Q: What does PET-OMat-S (machine-learned potential) give for Ga<sub>6</sub>NAs<sub>5</sub> in P3m1?
A: The shear modulus (Hill average) is 30.40 GPa, the Young's modulus (Hill average) is 78.61 GPa, the elastic constant C11 is 98.62 GPa, the elastic constant C12 is 55.16 GPa, the elastic constant C13 is 30.12 GPa and the elastic constant C33 is 143.3 GPa.

Q: What does GGA-PBEsol give for AgPd<sub>2</sub>La<sub>2</sub> in Cmmm?
A: The volume is 23.5 Å³ per atom.

Task: estimate the r²SCAN result for Ce2O3 in P-3m1 (-4.5% biaxial strain in the (11-20) plane, other dimensions held).
Answer: density of states within about 0.2 eV of the Fermi level 1.136 states/eV per atom, spin polarisation near the Fermi level 99.25 % and largest spin moment on one atom 0.912 μB

Task: estimate the MACE-MPA-0 (machine-learned potential) result for SrCo2SiGe in I4mm.
Answer: formation energy -0.47 eV per atom

Task: estimate the LDA result for tetragonal zircon VBiO<sub>4</sub> in I4<sub>1</sub>/amd (+0.75% uniaxial strain along [001]).
Answer: computed smallest direct gap 2.300 eV

Task: estimate the HSE result for SnZnPb<sub>2</sub>Te<sub>4</sub> in R3m.
Answer: computed band gap 0.00 eV

Q: What does HSE give for FeSc<sub>3</sub>O<sub>6</sub> in Cmc2<sub>1</sub> (spins alternating (001) planes)?
A: The computed smallest direct gap is 4.050 eV and the largest spin moment on one atom is 4.057 μB.

Task: estimate the GGA-PBEsol result for AgMn<sub>2</sub>Hf<sub>3</sub> in P4/mmm (at 10 GPa).
Answer: volume 15.5 Å³ per atom

Q: What does AM05 give for T′-La2CuO4 in I4/mmm (+1.2% shear strain between [100] and [001])?
A: The density of states within about 0.2 eV of the Fermi level is 0.159 states/eV per atom, the energy relative to the unstrained cell is 0.287 meV/atom and the shear stress is 0.543 GPa.

Q: What does PET-OMAD-S+D3(BJ) (machine-learned potential) give for Mg<sub>3</sub>PN<sub>3</sub> in P6<sub>3</sub>/mmc (at 1.5 GPa)?
A: The volume is 12.6 Å³ per atom.

Q: What does LDA give for Ca2N2S in C2/c (at 8 GPa)?
A: The volume is 14.6 Å³ per atom.

Task: estimate the vdW-DF3-opt1 result for Sc2IrCu in Fm-3m.
Answer: bulk modulus 138 GPa